ZrIrGa<sub>2</sub> (Cmcm) by HSE06 → density of states within about 0.2 eV of the Fermi energy 0.303 states/eV per atom
(010) La<sub>2</sub>YRhPd<sub>2</sub>Sn<sub>3</sub> surface (Amm2), 13.1 Å thick by r2SCAN → density of states within about 0.2 eV of the Fermi energy 0.491 states/eV per atom
(110) Zr<sub>3</sub>Ti<sub>2</sub>Ag surface (P4/mmm), 6.5 Å thick by r²SCAN+SOC (remark: doubtful) → density of states within about 0.2 eV of the Fermi energy 1.408 states/eV per atom
Ba4MgIn (P4/mmm) by HSEsol+SOC (remark: doubtful) → density of states within about 0.2 eV of the Fermi energy 0.661 states/eV per atom
NbRuRhAl, slab cut parallel to the (110) plane, approximately 8 Å thick, with Ga on the outermost Al sites by HSE06 → density of states within about 0.2 eV of the Fermi energy 0.383 states/eV per atom
(100) Mn<sub>2</sub>Zr<sub>2</sub>CGe<sub>2</sub> surface (I4/mmm), 9.5 Å thick by PBEsol → density of states within about 0.2 eV of the Fermi energy 0.701 states/eV per atom, spin polarization near the Fermi level -10.89 %, highest spin moment of any atom 1.830 μ_B
(010) ScZr<sub>5</sub>N<sub>6</sub> surface (C2/m), 14.5 Å thick by r2SCAN (remark: doubtful) → density of states within about 0.2 eV of the Fermi energy 0.337 states/eV per atom
Ag2Al (P4/nmm) by PBEsol (remark: doubtful) → density of states within about 0.2 eV of the Fermi energy 0.308 states/eV per atom
CoPdNi (C2/m), (100) surface, 21.3 Å film by r2SCAN → density of states within about 0.2 eV of the Fermi energy 0.838 states/eV per atom, spin polarization near the Fermi level -68.41 %, highest spin moment of any atom 2.152 μ_B
(11-20) Ag<sub>6</sub>Al surface (R-3), 11.3 Å thick by r2SCAN → density of states within about 0.2 eV of the Fermi energy 0.302 states/eV per atom
(001) Mg<sub>2</sub>Au<sub>3</sub>Ag<sub>4</sub> surface (C2/m), 8.1 Å thick by r2SCAN → density of states within about 0.2 eV of the Fermi energy 0.324 states/eV per atom
(110) Y<sub>2</sub>NiIn surface (P4/mmm), 4.8 Å thick by PBEsol → density of states within about 0.2 eV of the Fermi energy 0.861 states/eV per atom
(100) V<sub>5</sub>Pd surface (C2/m), 17.7 Å thick by PBEsol → density of states within about 0.2 eV of the Fermi energy 1.019 states/eV per atom
ScHfAg4 (P4/mmm) by HSE06 → density of states within about 0.2 eV of the Fermi energy 0.324 states/eV per atom
(110) TiTcCoSn surface (F-43m), 6.5 Å thick by r2SCAN → density of states within about 0.2 eV of the Fermi energy 0.874 states/eV per atom
(100) La<sub>2</sub>Sc<sub>2</sub>Bi<sub>2</sub>P surface (I4/mmm), 7.3 Å thick by PBEsol → density of states within about 0.2 eV of the Fermi energy 1.209 states/eV per atom
(100) BaMg<sub>2</sub>AgSi surface (I4mm), 4.5 Å thick by PBEsol → density of states within about 0.2 eV of the Fermi energy 0.508 states/eV per atom
Sr3Cu4Al2 (C2/m), (110) surface, 8.0 Å film by r2SCAN → density of states within about 0.2 eV of the Fermi energy 0.639 states/eV per atom
(001) Sc<sub>2</sub>Ti<sub>2</sub>Sn<sub>2</sub>N surface (I4/mmm), 22.1 Å thick by r²SCAN+rVV10 → density of states within about 0.2 eV of the Fermi energy 0.710 states/eV per atom
(110) WMnFeAl surface (F-43m), 6.2 Å thick by HSE06 → density of states within about 0.2 eV of the Fermi energy 0.453 states/eV per atom, spin polarization near the Fermi level 34.27 %, highest spin moment of any atom 3.776 μ_B
(10-11) Au<sub>6</sub>Cu<sub>7</sub> surface (R-3m), 8.4 Å thick by r2SCAN → density of states within about 0.2 eV of the Fermi energy 0.306 states/eV per atom
(100) Sc<sub>4</sub>AsTe<sub>3</sub> surface (I4/mmm), 5.7 Å thick by r2SCAN → density of states within about 0.2 eV of the Fermi energy 0.696 states/eV per atom
AuAg5Zn6 (Cmmm), (010) surface, 6.6 Å film by HSE06 (remark: doubtful) → density of states within about 0.2 eV of the Fermi energy 0.315 states/eV per atom
YbZnSn, slab cut parallel to the (11-20) plane, approximately 9 Å thick, with Si on the outermost Sn sites by HSE06 → density of states within about 0.2 eV of the Fermi energy 0.275 states/eV per atom
(100) LaRuIrB<sub>2</sub> surface (I-4m2), 7.8 Å thick by HSE06 → density of states within about 0.2 eV of the Fermi energy 0.355 states/eV per atom
(100) KFeAs surface (P4/nmm), 9.6 Å thick by SCAN+rVV10 → density of states within about 0.2 eV of the Fermi energy 0.428 states/eV per atom, spin polarization near the Fermi level 49.37 %, highest spin moment of any atom 2.318 μ_B
(110) Sc<sub>3</sub>BC<sub>3</sub> surface (P4/mmm), 11.7 Å thick by r2SCAN → density of states within about 0.2 eV of the Fermi energy 0.179 states/eV per atom
PtAuAg2 (C2/m), (010) surface, 8.5 Å film by LDA (remark: doubtful) → density of states within about 0.2 eV of the Fermi energy 0.426 states/eV per atom
Zr4N5 (C2/m) by rMS-RPBEl → density of states within about 0.2 eV of the Fermi energy 0.215 states/eV per atom
(10-10) Nb<sub>2</sub>Ru surface (P-3m1), 11.7 Å thick by r2SCAN → density of states within about 0.2 eV of the Fermi energy 0.814 states/eV per atom
(10-10) Ta<sub>2</sub>Ni<sub>3</sub>Zn surface (P6<sub>3</sub>/mmc), 8.4 Å thick by PBEsol → density of states within about 0.2 eV of the Fermi energy 1.132 states/eV per atom
(100) ScAu<sub>8</sub>Ag<sub>2</sub> surface (C2/m), 7.1 Å thick by PBEsol (remark: doubtful) → density of states within about 0.2 eV of the Fermi energy 0.336 states/eV per atom